orthorhombic MnAu₂Ga [Pmmm, No. 47] by GGA-PBEsol → electronic DOS in a window of about ±0.4 eV centered on the Fermi energy 0.498 states/eV per atom, highest spin magnetic moment among all atomic sites 3.770 Bohr magnetons
Mg2AuAg [P4/mmm], neutral Au-on-Ag antisite, 32-atom cell by GGA-PBEsol → electronic DOS in a window of about ±0.4 eV centered on the Fermi energy 0.281 states/eV per atom
tetragonal VPt₈ [I4/mmm, No. 139], Ge dopant on a Pt site (next to 10 Pt and 2 V), substituted fraction x = 1/24 by HSE → electronic DOS in a window of about ±0.4 eV centered on the Fermi energy 0.666 states/eV per atom
tetragonal MgGa₆Al [P4/mmm, No. 123] by HSE → electronic DOS in a window of about ±0.4 eV centered on the Fermi energy 0.321 states/eV per atom
monoclinic CaCu₂Sb₂O₄Se₂ [C2/m, No. 12], Bi dopant on a Sb site, substituted fraction x = 1/8 by r²SCAN → electronic DOS in a window of about ±0.4 eV centered on the Fermi energy 0.349 states/eV per atom
tetragonal Ca₂ZnNAs [P4/mmm, No. 123], P dopant on an As site, 25% P doping by GGA-PBEsol → electronic DOS in a window of about ±0.4 eV centered on the Fermi energy 0.104 states/eV per atom
Au7Bi [Fm-3m], neutral H interstitial, 32-atom cell by MS-B86bl → electronic DOS in a window of about ±0.4 eV centered on the Fermi energy 0.324 states/eV per atom
monoclinic PdNb₂Se₆ [C2/m, No. 12], neutral Nb interstitial, supercell of 27 atoms by r2SCAN+rVV10 → electronic DOS in a window of about ±0.4 eV centered on the Fermi energy 0.305 states/eV per atom
monoclinic ZnCdW₂Se₈ [P2, No. 3] by revTPSS → electronic DOS in a window of about ±0.4 eV centered on the Fermi energy 0.416 states/eV per atom
ε-Ni₃N by vdW-DF-cx → electronic DOS in a window of about ±0.4 eV centered on the Fermi energy 0.735 states/eV per atom
Hf2ZrNi [P4/mmm], Au substituting for Ni, 1 in 8 by HSEsol → electronic DOS in a window of about ±0.4 eV centered on the Fermi energy 0.730 states/eV per atom
orthorhombic SrCu₂O₃ [Cmmm, No. 65], Au dopant on a Cu site, substituted fraction x = 1/12 by MS-PBEl → electronic DOS in a window of about ±0.4 eV centered on the Fermi energy 0.292 states/eV per atom
monoclinic FeTi₂Si₂ [C2/m, No. 12], Ga dopant on a Si site (next to 3 Fe, 1 Si and 5 Ti), substituted fraction x = 1/12 by HISS (remark: doubtful: the average over energy may be far from the value at the Fermi level itself, and can even change the other way) → electronic DOS in a window of about ±0.4 eV centered on the Fermi energy 0.278 states/eV per atom
monoclinic Co₃PdNi₄ [Pm, No. 6], Al dopant on a Co site (next to 6 Co, 5 Ni and 1 Pd), substituted fraction x = 1/12 by GGA-PBEsol → electronic DOS in a window of about ±0.4 eV centered on the Fermi energy 1.198 states/eV per atom, degree of spin polarisation around E_F -65.91 %, total spin moment m_s of the cell 29.1 Bohr magnetons, highest spin magnetic moment among all atomic sites 1.800 Bohr magnetons
tetragonal Au₂CuSnTe₄ [I-42m, No. 121] by WC → electronic DOS in a window of about ±0.4 eV centered on the Fermi energy 0.412 states/eV per atom
cubic Ni₆In₂N [Fm-3m, No. 225], Sn dopant on an In site, substituted fraction x = 1/8 by GGA-PBEsol → electronic DOS in a window of about ±0.4 eV centered on the Fermi energy 0.623 states/eV per atom
orthorhombic Ca₂AgGa₃Al₄ [C222, No. 21], Ge dopant on a Ga site (4-fold site), substituted fraction x = 1/9 by LDA → electronic DOS in a window of about ±0.4 eV centered on the Fermi energy 0.280 states/eV per atom
rhombohedral La₂PtAl₆Si₄ [R-3m, No. 166] by optB88-vdW → electronic DOS in a window of about ±0.4 eV centered on the Fermi energy 0.281 states/eV per atom
tetragonal CaIn₂Ga₂ [I4/mmm, No. 139] by r2SCAN+D3(BJ)-ATM → electronic DOS in a window of about ±0.4 eV centered on the Fermi energy 0.260 states/eV per atom
tetragonal V₃Cr [P4/mmm, No. 123] by vdW-DF-cx → electronic DOS in a window of about ±0.4 eV centered on the Fermi energy 1.387 states/eV per atom
orthorhombic AuAl [Pnma, No. 62], Zn dopant on an Al site, 6.25% Zn doping by GGA-PBEsol → electronic DOS in a window of about ±0.4 eV centered on the Fermi energy 0.236 states/eV per atom
cubic AgInSn [F-43m, No. 216], Cd dopant on an In site, substituted fraction x = 1/8 by HSE (remark: doubtful) → electronic DOS in a window of about ±0.4 eV centered on the Fermi energy 0.326 states/eV per atom
hexagonal AuCu₆Sn₅ [P-6m2, No. 187], Pd dopant on a Cu site (site 1 of 3), substituted fraction x = 1/18 by HSE → electronic DOS in a window of about ±0.4 eV centered on the Fermi energy 0.286 states/eV per atom
hexagonal Zr₅InPb₃ [P6₃/mcm, No. 193], Mo dopant on a Zr site (7-fold site), substituted fraction x = 1/20 by r2SCAN+SOC → electronic DOS in a window of about ±0.4 eV centered on the Fermi energy 0.612 states/eV per atom